According to LAK on r²SCAN geometries, a Ga atom (bonded to 4 O; 2.68 Å from the defect) at an O vacancy holding two H (charge +2; as one H on metal and a hydroxyl; the missing O was bonded to 1 Ga and 3 Zn; nearest metals Zn at 1.9 Å, Zn at 2.0 Å, Zn at 2.3 Å, Ga at 3.1 Å and Zn at 3.4 Å) in a-In–Ga–Zn–O with cation ratio In:Ga:Zn = 2:1:3 (remark: such values missed their lab check; a learned potential made the glass) has a quadrupole coupling C_Q of ⁷¹Ga of 11.5 MHz.

According to HSE06 hybrid DFT, a regular O atom (as a self-trapping site) near the interface of amorphous HfO2 on amorphous SiO2 (a-HfO2 side, 4.6 Å from interface 2, site with 2 Hf nearest neighbors) (remark: one site in one model; a metastable level; the defect moves or rebonds away from this site; not converged with the cell's size; this method missed its lab check) has a transition level above valence band of amorphous HfO2 (+2/+1) of 1.33 eV, a transition level below conduction band of amorphous HfO2 (+2/+1) of 4.22 eV, a transition level above valence band of amorphous SiO2 (+2/+1) of 1.87 eV and a transition level below conduction band of amorphous SiO2 (+2/+1) of 5.60 eV.

At the r²SCAN+rVV10 level, the etch step (*Si)(*SiH)2SiH + H2O2(g) → (*Si)(*SiH)SiH(OH) + *SiH(OH) (H2O2 breaking the Si-Si chain bond) on Si(110), with one H on each top Si atom (1.25 nm² cell) shows a change in the cell's outward dipole (after the step, with any gaseous product gone, from the surface before the step) of 0.01 e Å.

According to LAK with a full core hole on r²SCAN geometries, an O atom (neighbours Ga at 1.81 Å (which has 4 O), Zn at 1.87 Å (3 O), Zn at 1.93 Å (4 O); 3.08 Å from the defect) at an O vacancy (charge +2; the missing O was bonded to 3 Ga; nearest metals Ga at 1.8 Å, Ga at 2.2 Å, Ga at 2.5 Å, Zn at 2.9 Å and Zn at 3.8 Å) in amorphous Ga-Zn-O with Ga:Zn = 1:1 (1 eV broadening, energies calibrated against the measured ZnO peak) (remark: not checked against measurements; a learned potential made the glass; includes a lasting rearrangement of the glass) has a peak cross-section of the O K-edge absorption (1st of 5 peaks) of 0.90 Mb, a peak cross-section of the O K-edge absorption (2nd of 5 peaks) of 1.02 Mb, a peak cross-section of the O K-edge absorption (3rd of 5 peaks) of 0.51 Mb, a peak cross-section of the O K-edge absorption (4th of 5 peaks) of 0.49 Mb and a peak cross-section of the O K-edge absorption (5th of 5 peaks) of 0.43 Mb.

According to r²SCAN on r²SCAN+rVV10 geometries, an O atom (bonded to O, and to P of the surface) of intact adsorbed O2 on bare (110) face of InP (adsorbed at an areal density of 0.68/nm²) (remark: a bond of the surface opens; less sure, as electrons probably drifted into a level that the hole pulls down) has a Bader charge of O (with the core hole, counting its charge) of -0.56 e and an adsorbate's gain of Bader electrons with the core hole (which overstates the charge transfer) of 0.65.

At the r²SCAN+rVV10 level, an isolated Sb adatom at the A-type step (square microfacet) of Cu(111) (remark: this method missed its lab check on barriers) shows a hopping barrier on the upper terrace of 0.052 eV, a hopping barrier along the step's foot of 0.343 eV, a barrier for descending the step by a hop, from its upper edge of 0.667 eV, a Ehrlich-Schwoebel barrier by a hop (descent saddle less terrace saddle) of 0.515 eV, a barrier for descending the step by exchange, from its upper edge of 0.140 eV and a Ehrlich-Schwoebel barrier by exchange (descent saddle less terrace saddle) of -0.013 eV.

According to rev-vdW-DF2, NH3* dissociation to NH2* + H* on Cl/Ru(0001) with 6.9 Cl atoms/nm² (simulation cell of 1.02 nm² in the surface plane) (remark: this method missed its lab check on clean surfaces' barriers) has an activation barrier from the adsorbed reactant of 1.73 eV, a reverse activation barrier from the separately adsorbed products of 1.02 eV, an energy of the transition state relative to the gas-phase reactant of 0.58 eV and an energy of the transition state less that on the clean surface, both relative to the gas of 0.56 eV.

At the ωB97M-V//ωB97X-D3(BJ) level, the gas-phase dissociative ionization e⁻ + BMe2(CH2SiMe3) → BMe2 + CH2SiMe3⁺ (rearranged) + 2 e⁻ (remark: not checked against measurements) shows a thermochemical threshold energy at 0 K of 10.91 eV.

According to r²SCAN+rVV10, Ge(111), with one Cl on each top Ge atom, after adsorbing 4.8 Cl per nm² (1.25 nm² cell) (remark: a rebuilt layer, which a real surface needn't reach) has a number of broken back bonds in the cell of 18.

According to RPBE, V migration by the vacancy mechanism in Nb in Im-3m (path: the lowest for long-range travel, on Nb's site, paired with a vacancy of Nb) (remark: an unconfirmed saddle) has a migration barrier of 0.83 eV.

At the LC-ωPBE-D3(BJ)/SMD//B3LYP-D4 level, H2O, assisted by NH3, cleaving the Si-Si bond of SiHF-Si in water on an edge of a ten-atom silicon cluster capped with H modelling a (100) surface (associative pathway, 3 additional explicit waters, etchant concentration 1 mol/L) (remark: this method missed its lab check; the change with temperature is unreliable) shows a log10 of the Eyring rate per bond in s⁻¹ (80 °C, 1 mol/L of etchant) of 4.3.

At the r²SCAN+rVV10 level, the etch step *TiF2 + *O + HF(g) + H2O(g) → *TiF2-F + *O-H + H2O(g), where F is shared with Ti (HF splitting its H-F bond over TiF2 and O, with H2O as the proton's relay) on fluorinated anatase TiO2(101), with 5.2 terminal F and 5.2 bridging F per nm² (lateral cell area of 1.16 nm²) shows a zero-point correction to the co-adsorption energy of both molecules before reaction of 0.17 eV and a zero-point correction to the reaction energy (from the separated reactants to the separated products) of 0.14 eV.

At the DFT (PBEsol) level, germanium at the coincidence-lattice interface of rhodium (111) with the (0001) face of β-phase Si3N4 (solute coverage 1 atom per 1.56 nm², 25:3 coincidence cell, 30° rotation, Si3N4 strained 2% and 2%) (remark: not checked against measurements; an idealized interface, with no sites tried inside the Si3N4) shows a segregation energy from a substitutional site in bulk Rh (negative if bound) (most stable site) of -0.92 eV.

According to HSE06 hybrid DFT, substitutional tungsten on the indium site paired with substitutional magnesium on the zinc site in monoclinic indium gallium zinc oxide in P2/m (Ga and Zn ordered in rows, charge +2, spin 1/2, on the In site with 6 O at a mean 2.19 Å, about C1 symmetry, nucleus: Zn with 4 O at 1.96 to 2.06 Å, 3.57 Å from the atom with the most spin) (remark: sensitive to the k-mesh; the isotropic part lacks core polarization) has an isotropic ⁶⁷Zn hyperfine coupling a of 4.24 MHz and an axial ⁶⁷Zn hyperfine coupling b (A∥ = a + 2b) of 0.28 MHz.

According to transition-state theory on r²SCAN+rVV10, the reaction Si-O + NH3 → Si-NH2 + H-O of one molecule with one Si-O bond in amorphous SiO2 (low density) (site selected as typical, Si–O distance 1.63 Å, first shell of 4 O for the attacked Si and 2 Si for the leaving O, Si–O–Si = 136°) (remark: not checked against measurements; the glass is a bond-switching model; no tunnelling or back reaction) has a log10 of the prefactor in s⁻¹ (including the zero-point term, 25 °C) of 13.6, a log10 of the rate constant in s⁻¹ (once the molecule is beside the bond, 400 °C) of 0.3, a log10 of the rate per bond in s⁻¹ (in equilibrium with the gas at 1 bar, 400 °C) of -8.2, a log10 of the prefactor in s⁻¹ (including the zero-point term, 400 °C) of 13.0, a log10 of the rate constant in s⁻¹ (once the molecule is beside the bond, 900 °C) of 5.5 and a log10 of the rate per bond in s⁻¹ (in equilibrium with the gas at 1 bar, 900 °C) of -2.6.

At the PBEsol on r²SCAN+rVV10 geometries level, a shorted capacitor of polar (Pca21) HfO2 (001) between W(110) electrodes (8 cation planes thick, bcc W strained to fit the film, abrupt single-domain model, polarization counted from cubic fluorite, with 1/2 H added for each outermost cation at its top interface, polarized toward the top interface) (remark: not checked against measurements) shows a shift of the top interface's electron barrier from the stoichiometric interface's of -0.15 eV.

At the PBEsol on HSE06 geometries level, a gallium-site vacancy paired with substitutional tellurium on the arsenic site in zinc-blende gallium(III) arsenide (charge -1, spin 1/2, about Cs symmetry, nucleus: Ga with 4 As at 2.44 to 2.49 Å, 5.95 Å from the atom with the most spin, mean of 2 alike) (remark: sensitive to the k-mesh) shows a net spin on the atom (in its Voronoi cell) of 0.017 electrons.

At the binary-encounter-Bethe (BEB) theory on G0W0 levels//ωB97X-D3(BJ) level, gaseous RuH2Cl2 (name: dichlorodihydridoruthenium) (remark: not checked against measurements) shows a peak total electron-impact ionization cross section of 13.3 Å² and an electron energy at the peak of the ionization cross section of 71 eV.

At the HSE06 on r²SCAN+rVV10 geometries level, 2H-MoTe2 (P63/mmc) with F on 6.25% of the Te sites (1.6×10²¹ cm⁻³) (bulk layered crystal, periodic array of neutral dopants, at the undoped r2SCAN+rVV10 lattice, site symmetry 3m, no spin-orbit coupling) (remark: not checked against measurements; another form is close in energy, and other methods may prefer it) shows a calculated mean energy of the second-lowest majority-spin impurity band in the gap (above the valence band edge) of 0.70 eV, a calculated bottom of the second-lowest majority-spin impurity band in the gap (above the valence band edge) of 0.21 eV, a calculated top of the second-lowest majority-spin impurity band in the gap (above the valence band edge) of 1.07 eV, a filling of the second-lowest majority-spin impurity band in the gap of 22 %, a share on F of the second-lowest majority-spin impurity band in the gap of 0.0 % and a share on F's neighbors of the second-lowest majority-spin impurity band in the gap of 71 %.

According to ωB97M-V//ωB97X-D3(BJ), the gas-phase GaF3 + GeH4 ligand-exchange product complex before dissociation into GaHF2 and GeH3F (singlet spin state) (remark: not checked against measurements) has an enthalpy at 298 K relative to the separated reactants of -80.3 kJ/mol.

According to r²SCAN with HSE06 band edges, Pd on Ga's site in Ga3AlP4 in P-43m (an ordered alloy) (remark: less sure for a partly filled d or f shell; a charge may not be stable) has a transition level above valence band (-2/-3) of 2.17 eV and a transition level below conduction band (-2/-3) of 0.12 eV.

At the harmonic transition-state theory on rev-vdW-DF2 level, the reaction MoOCl4* → MoOCl3* + Cl* on Si-terminated Mo3Si(110) precovered with 14.8 O per nm² (1.35 nm² cell) (remark: this method missed its lab check on clean surfaces' barriers; the surface itself rearranges; an adsorbed state may be short-lived; only a state on top of the layer, and a chemisorbed one may have been missed; it may split as it lands; the layer has a lower arrangement that the search missed; the layer rearranges into a higher form than its reference, and a lower one may exist; may be too fast, as any rise to the separated fragments isn't counted) shows a log10 of the forward rate constant in s⁻¹ (200 °C) of 5.0, a log10 of the forward rate constant in s⁻¹ (300 °C) of 6.2 and a log10 of the forward rate constant in s⁻¹ (400 °C) of 7.1.

At the RPBE//rev-vdW-DF2 level, HfCpCl adsorbed on Si-terminated HfSi(210) (axes b < c < a) (remark: the same calculation in rev-vdW-DF2 missed its lab check) shows a formation energy (against Hf(s), CH4(g), HCl(g) and H2(g)) of 3.46 eV.

According to r²SCAN on HSE06 geometries, substitutional tantalum on the hafnium site paired with substitutional magnesium on the hafnium site in orthorhombic hafnium dioxide in Pca2_1 (charge 0, spin 1/2, about C1 symmetry, nucleus: Ta with 7 O at 1.86 to 2.22 Å, part of the defect, 3.49 Å from the atom with the most spin) (remark: this charge is never the stable one; the electron may be partly the host's own) has a net spin on the atom (in its Voronoi cell) of -0.001 electrons.